First-principles data

r2SCAN+rVV10 run on (Sc, H)-codoped Pbcn HfO2 with 3.12% of the cations replaced by Sc and 1.56% of the anions by H, zero stress, one Hf31ScO63H special quasirandom structure (SQS) finished: volume per cation = 36.39 Å^3
r2SCAN+rVV10 run on Mg-Zr co-doped h-BN-like AlN (8.33% Mg, 8.33% Zr of cation sites), constrained to be planar, epitaxially strained to the (0001) plane of the wurtzite phase at 0% biaxial strain, single Al40Mg4Zr4N48 SQS finished: volume per cation = 19.59 Å^3, unit-cell c/a ratio = 1.415, mean of the two in-plane normal stresses (positive in tension) = -28.5 GPa
r2SCAN+rVV10 run on barium-doped Hf0.5Zr0.5O2 in the polar Pca2_1 phase, Ba on 3.12% of cation sites with compensating V_O on 1.56% of O sites, (111) film under -3% biaxial strain, one quasirandom Zr16Hf15BaO63 supercell, lowest of the unconstrained polarization-reversal paths found, 32 f.u. reversed finished: volume per cation at the transition state = 32.69 Å^3, calculated Eg (at the transition state) = 4.30 eV
r2SCAN+rVV10 run on HfO2:Ce (Pca2₁, Ce on 6.25% of cation sites), (001) film under +3% biaxial strain, one quasirandom Hf30Ce2O64 supercell, lowest of the unconstrained polarization-reversal paths found, 32 f.u. reversed finished: volume per cation at the transition state = 35.26 Å^3, calculated Eg (at the transition state) = 2.30 eV
r2SCAN+rVV10 run on Ca-doped tetragonal (P42/nmc) Hf0.25Zr0.75O2 with Ca on 6.25% of cation sites and compensating vacancies on 3.12% of O sites, zero stress, one Zr23Hf7Ca2O62 special quasirandom structure (SQS) (remark: the tetragonal cell is distorted, and is tetragonal only on average) finished: volume per cation = 33.71 Å^3
r2SCAN+rVV10 run on orthorhombic antipolar Hf0.75Zr0.25O2 (space group No. 61, Pbca) containing magnesium on 3.12% of its cation sites and charge-balancing oxygen vacancies on 1.56% of its O sites, zero stress, one Hf23Zr8MgO63 special quasirandom structure (SQS) finished: volume per cation = 33.09 Å^3
r2SCAN+rVV10 run on magnesium- and vanadium-codoped wurtzite AlN, with 25% and 12.5% of cation sites occupied, respectively, unstressed, one Al30Mg12V6N48 SQS, uniform polarity inversion across the flat-layer hexagonal state finished: volume per cation at the transition state = 20.86 Å^3, c/a at the transition state = 1.329, calculated Eg (at the transition state) = 0.84 eV
r2SCAN+rVV10 run on strontium- and silicon-codoped wurtzite GaN, with 4.17% and 4.17% of cation sites occupied, respectively, no applied stress, one quasirandom Ga44Sr2Si2N48 supercell, lowest-energy route found for polarity inversion of 48 f.u., path unconstrained finished: volume per cation at the transition state = 23.61 Å^3, c/a at the transition state = 1.652, calculated Eg (at the transition state) = 1.66 eV
r2SCAN+rVV10 run on wurtzite-phase Al0.75Sc0.25N in which 2.08% of the anions are replaced by carbon and 2.08% by oxygen, no applied stress, one quasirandom Al36Sc12CN46O supercell, lowest-energy route found for polarity inversion of 48 f.u., path unconstrained finished: volume per cation at the transition state = 22.68 Å^3, c/a at the transition state = 1.528, calculated Eg (at the transition state) = 2.94 eV
r2SCAN+rVV10 run on magnesium- and zirconium-codoped wurtzite AlN, with 16.7% and 16.7% of cation sites occupied, respectively, (0001) epitaxial film, biaxial strain of -3%, alloy modelled by one Al32Mg8Zr8N48 SQS, spatially uniform P reversal passing through hexagonal BN-like layers finished: volume per cation at the transition state = 20.38 Å^3, c/a at the transition state = 1.512, calculated Eg (at the transition state) = 1.35 eV
r2SCAN+rVV10 run on polar orthorhombic (Pca21) Hf0.5Zr0.5O2 with Sc on 3.12% of the cation sites and F on 1.56% of the anion sites, no applied stress, one quasirandom Zr16Hf15ScO63F supercell, lowest-energy route found for polarity inversion of 32 f.u., path unconstrained finished: volume per cation at the transition state = 33.24 Å^3, calculated Eg (at the transition state) = 4.60 eV
r2SCAN+rVV10 run on Zn-Sn co-doped h-BN-like GaN (25% Zn, 25% Sn of cation sites), constrained to be planar, zero stress, one Ga24Zn12Sn12N48 special quasirandom structure (SQS) finished: volume per cation = 24.20 Å^3, unit-cell c/a ratio = 1.407
r2SCAN+rVV10 run on Hf0.5Zr0.5O2:Ti (Pca2₁, Ti on 12.5% of cation sites), film orientation (111), +2% biaxial strain, Hf14Zr14Ti4O64 simulation cell, one quasi-random structure finished: volume per cation = 33.82 Å^3, average anion off-centring along the polar direction, relative to the fluorite sites = 0.219 angstrom, mean of the two in-plane normal stresses (positive in tension) = 4.6 GPa
r2SCAN+rVV10 run on wz-AlN with O impurities on 6.25% of anion lattice sites, compensated by vacancies on 2.08% of cation lattice sites, (0001) film at -3% biaxial strain, Al47N45O3 cell, lowest unconstrained path found for polarization reversal in 48 formula units finished: volume per cation at the transition state = 20.19 Å^3, c/a at the transition state = 1.709, calculated Eg (at the transition state) = 4.05 eV
r2SCAN+rVV10 run on tetragonal (P42/nmc) HfO2 with Y on 12.5% of the cation sites and Mo on 6.25% of the cation sites, stress-free, one quasi-random Hf26Y4Mo2O64 cell (remark: the tetragonal cell is distorted, and is tetragonal only on average) finished: volume per cation = 33.68 Å^3
r2SCAN+rVV10 run on aluminum-doped Hf0.75Zr0.25O2 in the polar Pca2_1 phase, Al on 6.25% of cation sites with compensating V_O on 1.56% of O sites, cell relaxed to zero stress, single Hf23Zr7Al2O63 SQS, all units switched together via the tetragonal structure (remark: the tetragonal structure is distorted) finished: volume per cation at the transition state = 33.28 Å^3, calculated Eg (at the transition state) = 4.16 eV
r2SCAN+rVV10 run on magnesium- and titanium-codoped wurtzite AlN, with 16.7% and 16.7% of cation sites occupied, respectively, (0001) epitaxial film, biaxial strain of -2%, alloy modelled by one Al32Mg8Ti8N48 SQS, spatially uniform P reversal passing through hexagonal BN-like layers finished: volume per cation at the transition state = 19.02 Å^3, c/a at the transition state = 1.444, calculated Eg (at the transition state) = 0.71 eV
r2SCAN+rVV10 run on polar orthorhombic (Pca21) ZrO2 with La on 9.38% of the cation sites and V on 9.38% of the cation sites, stress-free, one quasi-random Zr26La3V3O64 cell (remark: the polar phase is strongly distorted) finished: volume per cation = 35.14 Å^3, average anion off-centring along the polar direction, relative to the fluorite sites = 0.187 angstrom
r2SCAN+rVV10 run on Hf0.5Zr0.5O2 + 3.12 at.% Y + 3.12 at.% P (cation basis), orthorhombic Pbca, antipolar, zero stress, one Hf15Zr15YPO64 special quasirandom structure (SQS) finished: volume per cation = 33.61 Å^3
r2SCAN+rVV10 run on Ca-doped tetragonal (P42/nmc) Hf0.75Zr0.25O2 with Ca on 3.12% of cation sites and compensating vacancies on 1.56% of O sites, zero stress, one Hf23Zr8CaO63 special quasirandom structure (SQS) finished: volume per cation = 33.20 Å^3
r2SCAN+rVV10 run on layered hexagonal (held flat) Al0.75Sc0.25N with C on 4.17% of the anion sites and O on 4.17% of the anion sites, zero stress, one Al36Sc12C2N44O2 special quasirandom structure (SQS) finished: volume per cation = 21.33 Å^3, unit-cell c/a ratio = 1.270
r2SCAN+rVV10 run on gadolinium-doped HfO2 in the polar Pca2_1 phase, Gd on 12.5% of cation sites with compensating V_O on 3.12% of O sites, (111) film under +2% biaxial strain, one quasirandom Hf28Gd4O62 supercell, lowest of the unconstrained polarization-reversal paths found, 32 f.u. reversed (remark: 4f levels left out) finished: volume per cation at the transition state = 34.99 Å^3, calculated Eg (at the transition state) = 4.00 eV
r2SCAN+rVV10 run on layered hexagonal (held flat) Al0.67Sc0.33N with Mg on 8.33% of the cation sites and Si on 8.33% of the cation sites, stress-free, one quasi-random Al24Sc16Si4Mg4N48 cell finished: volume per cation = 21.92 Å^3, unit-cell c/a ratio = 1.244
r2SCAN+rVV10 run on Ca-Si co-doped h-BN-like AlN (16.7% Ca, 16.7% Si of cation sites), constrained to be planar, epitaxially strained to the (0001) plane of the wurtzite phase at +2% biaxial strain, single Al32Ca8Si8N48 SQS finished: volume per cation = 20.57 Å^3, unit-cell c/a ratio = 1.391, mean of the two in-plane normal stresses (positive in tension) = -14.8 GPa